Computed values

Q: What does r²SCAN give for nitrogen-site sulfur (next to 3 Ta and 3 Ti) in W2TaTi2N5 (P3m1) (1 out of 20)?
A: The substitutional energy is 2.3 eV.

Task: estimate the PBEsol result for calcium-site sodium (6-fold site) in RuLaCa2O6 (Pc) (1 out of 8) (remark: not the ground state).
Answer: substitutional energy 3.4 eV

Q: What does PET-OMat-S (machine-learned potential) give for silicon-site aluminum (4-fold site) in ordered SrZn2Ge0.5Si1.5 (P-4m2) (1 out of 12)?
A: The substitutional energy is -0.2 eV.

Q: What does r²SCAN give for zinc-site lithium (site 1 of 2) in Zn4CdMgO6 (P3) (1 out of 12)?
A: The substitutional energy is 1.0 eV.

Q: What does mBEEF give for tin-site bismuth in ordered Mg2Si0.25Sn0.75 (Pm-3m) (1 out of 6) (remark: doubtful: it includes the strain energy of another functional's geometry)?
A: The substitutional energy is 0.2 eV.

Q: What does r²SCAN give for Au substituting for Si in Pt3Si (C2/m) (1 in 8)?
A: The substitutional energy is 3.1 eV.

Q: What does BEEF-vdW give for aluminum-site tin in AlGa4Cu (I4/mcm) (1 out of 4) (remark: doubtful: it includes the strain energy of another functional's geometry)?
A: The substitutional energy is 0.6 eV.

Task: estimate the HSE06 result for substitutional nickel in rhodium metal (1 out of 27).
Answer: substitutional energy 0.7 eV